We ran r²SCAN on ZrPtNi2Pd2 [Imm2] and found that its density of states within about 0.4 eV of the Fermi energy is 0.857 states/eV per atom, its arithmetic mean of the Voigt and Reuss shear moduli is 82.74 GPa, its Hill Young's modulus EH is 218.9 GPa, its ν_VRH is 0.323, its polycrystalline longitudinal sound velocity is 5.173 km s⁻¹ and its transverse acoustic velocity vT in polycrystalline form is 2.646 km s⁻¹.